First-principles data

When HfTiAl$_{6}$ (P4/mmm, no. 123) is calculated with r2SCAN meta-GGA, the mean E$_{vac}$ for a set of vacancies is 2.02 eV.

We ran r2SCAN meta-GGA on Ca$_{7}$Pt$_{24}$GeO$_{48}$ (Cmm2, no. 35) (nonmagnetic calculation) and found that its cell volume per atom is 11.9 Å^3/atom.

When Cu at an interstitial site in Sr$_{3}$Ga$_{4}$O$_{9}$ (P$\bar{1}$, no. 2) is calculated with the study of a defect (r2SCAN, against HSE06's band edges), the E$_{form}$ (mid-gap Fermi level, growth conditions favoring the defect) is 0.83 eV and the energy to form the interstitial from its elemental reservoir at a mid-gap Fermi level is 0.83 eV.

We ran HSE06 hybrid DFT on KSbTeO$_{6}$ (Imma, no. 74) and found that its ΔH$_{f}$ is -1.35 eV atom⁻¹.

When ScAl$_{2}$Ge (P4/mmm, no. 123) is calculated with r2SCAN+rVV10, the cell volume per atom is 17.2 Å^3/atom.

When HgRe$_{2}$O$_{8}$ (P$\bar{3}$m1, no. 164) is calculated with G0W0 from r2SCAN, the calculated E$_{g}$^G₀W₀ is 5.66 eV.

When the Sr$_{3}$Hg$_{2}$Tl (010) surface (Cmmm, no. 65) is calculated with r2SCAN meta-GGA (remark: on (010), N next to Sr, H to Hg and Sr), the activation barrier E$_{a}$ for NH$_{3}$(ads) dissociation calculated with the r2SCAN functional is 1.16 eV, the dissociative adsorption barrier of gas-phase NH$_{3}$ (r2SCAN) is 0.46 eV and the TS energy for NH$_{3}$ bond scission calculated with the r2SCAN meta-GGA is 0.461 eV.

When the (112) surface of TiPdGe (Pnma) is calculated with r2SCAN meta-GGA, the surface energy per unit area is 1.76 J m-2.

When LaCd$_{3}$As$_{3}$ (P6$_{3}$/mmc, no. 194) (nonmagnetic calculation) is calculated with r2SCAN meta-GGA, the calculated density is 6.29 g/cm^3 and the cohesive energy of the solid is 2.93 eV atom⁻¹.

When Ba$_{7}$Mo$_{4}$O$_{19}$ (C2/m, no. 12) is calculated with HSE06 hybrid DFT, the calculated bandgap energy is 3.51 eV.

We ran r2SCAN+rVV10 on the A15 Mo$_{3}$Pt (100) surface (Pm$\bar{3}$n, no. 223) and found that its vacuum work function is 4.54 eV.

We ran r2SCAN meta-GGA on Ti$_{3}$Re$_{2}$OsSi$_{3}$ (Amm2, no. 38) and found that its calculated density is 10.28 g/cm^3, its decomposition energy ΔE$_{d}$ (compound minus competing phases) is -4 meV/atom, its cohesive energy of the solid is 6.51 eV atom⁻¹ and its total density of states (TDOS) at E$_{F}$ is 0.24 per eV per atom.